Calculated properties

BaSrIn (Pnma) by DFT-r2SCAN => hyperbolic bandwidth 0.00 eV, absorptive part ε2 of the interband dielectric function averaged from 800 to 2500 nm 24
V2Ni9As (P4/mmm) by DFT-r2SCAN => hyperbolic bandwidth 0.00 eV, absorptive part ε2 of the interband dielectric function averaged from 800 to 2500 nm 56
Y3Ag2Zn4 (C2/m) by DFT-r2SCAN => hyperbolic bandwidth 0.00 eV, absorptive part ε2 of the interband dielectric function averaged from 800 to 2500 nm 36
ZnGa2Al2 (Ibam) by DFT-r2SCAN => hyperbolic bandwidth 0.00 eV, absorptive part ε2 of the interband dielectric function averaged from 800 to 2500 nm 90
Y2Pd5Ga5 (Pmmm) by DFT-r2SCAN => hyperbolic bandwidth 0.00 eV, absorptive part ε2 of the interband dielectric function averaged from 800 to 2500 nm 40
ScInSn (P21/c) by DFT-r2SCAN => hyperbolic bandwidth 0.00 eV, absorptive part ε2 of the interband dielectric function averaged from 800 to 2500 nm 43
Sc4Sn2CN (P-3m1) by DFT-r2SCAN => hyperbolic bandwidth 0.00 eV, absorptive part ε2 of the interband dielectric function averaged from 800 to 2500 nm 23
Ca3Pd7Ge4 (C2/m) by DFT-r2SCAN => hyperbolic bandwidth 0.00 eV, absorptive part ε2 of the interband dielectric function averaged from 800 to 2500 nm 42
CaLaPt2As2 (P-3m1) by DFT-r2SCAN => hyperbolic bandwidth 0.30 eV, absorptive part ε2 of the interband dielectric function averaged from 800 to 2500 nm 21
La3Ni7Zn2 (R-3m) by DFT-r2SCAN => hyperbolic bandwidth 0.00 eV, absorptive part ε2 of the interband dielectric function averaged from 800 to 2500 nm 47
Sr2Rh2Zn15 (R-3m) by DFT-r2SCAN => hyperbolic bandwidth 0.00 eV, absorptive part ε2 of the interband dielectric function averaged from 800 to 2500 nm 63
La4Pt3Cu (Pm) by DFT-r2SCAN => hyperbolic bandwidth 0.00 eV, absorptive part ε2 of the interband dielectric function averaged from 800 to 2500 nm 36
Ba3PtAg2 (P2/m) by DFT-r2SCAN => hyperbolic bandwidth 0.00 eV, absorptive part ε2 of the interband dielectric function averaged from 800 to 2500 nm 22
La3Pd8Zn3 (C2/m) by DFT-r2SCAN => hyperbolic bandwidth 0.00 eV, absorptive part ε2 of the interband dielectric function averaged from 800 to 2500 nm 35
La2AgZn3Ga4 (P-4m2) by DFT-r2SCAN => hyperbolic bandwidth 0.00 eV, absorptive part ε2 of the interband dielectric function averaged from 800 to 2500 nm 31
CaMg9Zn2 (I41/amd) by DFT-r2SCAN => hyperbolic bandwidth 0.00 eV, absorptive part ε2 of the interband dielectric function averaged from 800 to 2500 nm 82
La2MgAu4Sn (P-3m1) by DFT-r2SCAN => hyperbolic bandwidth 0.00 eV, absorptive part ε2 of the interband dielectric function averaged from 800 to 2500 nm 33
ordered Sr0.5Ca0.5PdGa (P-3m1) by DFT-r2SCAN => hyperbolic bandwidth 0.04 eV, absorptive part ε2 of the interband dielectric function averaged from 800 to 2500 nm 23
Mg3Rh5Si6 (Pmmn) by DFT-r2SCAN => hyperbolic bandwidth 0.00 eV, absorptive part ε2 of the interband dielectric function averaged from 800 to 2500 nm 40
YMnC2 (Amm2) by DFT-r2SCAN => hyperbolic bandwidth 0.06 eV, absorptive part ε2 of the interband dielectric function averaged from 800 to 2500 nm 6.6
Y6Si2Te3Se (C2/m) by r2SCAN+rVV10 => hyperbolic bandwidth 0.05 eV, absorptive part ε2 of the interband dielectric function averaged from 800 to 2500 nm 5.0
V2Mo8Al (C2/m) by DFT-r2SCAN => hyperbolic bandwidth 0.00 eV, absorptive part ε2 of the interband dielectric function averaged from 800 to 2500 nm 72
Ca2Ni4SnSb3 (P-4m2) by DFT-r2SCAN => hyperbolic bandwidth 0.00 eV, absorptive part ε2 of the interband dielectric function averaged from 800 to 2500 nm 24
Ba2Cu5Ga4 (Fmmm) by DFT-r2SCAN => hyperbolic bandwidth 0.00 eV, absorptive part ε2 of the interband dielectric function averaged from 800 to 2500 nm 27
Y6C3Cl5 (C2/m) by DFT-r2SCAN => hyperbolic bandwidth 0.79 eV, absorptive part ε2 of the interband dielectric function averaged from 800 to 2500 nm 0.70
SrAg6Sb2 (P4/mmm) by DFT-r2SCAN => hyperbolic bandwidth 0.25 eV, absorptive part ε2 of the interband dielectric function averaged from 800 to 2500 nm 20
ordered La3PTe0.5S1.5 (C2/m) by r2SCAN+rVV10 => hyperbolic bandwidth 0.00 eV, absorptive part ε2 of the interband dielectric function averaged from 800 to 2500 nm 7.4
CoRh3 (Imm2) by DFT-r2SCAN => hyperbolic bandwidth 0.00 eV, absorptive part ε2 of the interband dielectric function averaged from 800 to 2500 nm 75
Sr2PdAu3Ge4 (P-4m2) by DFT-r2SCAN => hyperbolic bandwidth 0.00 eV, absorptive part ε2 of the interband dielectric function averaged from 800 to 2500 nm 31
Sr4Rh2Ga3 (C2/m) by DFT-r2SCAN => hyperbolic bandwidth 0.00 eV, absorptive part ε2 of the interband dielectric function averaged from 800 to 2500 nm 30
Ca3AgIn3Sn2 (P-62m) by DFT-r2SCAN => hyperbolic bandwidth 0.00 eV, absorptive part ε2 of the interband dielectric function averaged from 800 to 2500 nm 30
CrNi3Sb4 (P-3m1) by DFT-r2SCAN => hyperbolic bandwidth 0.00 eV, absorptive part ε2 of the interband dielectric function averaged from 800 to 2500 nm 35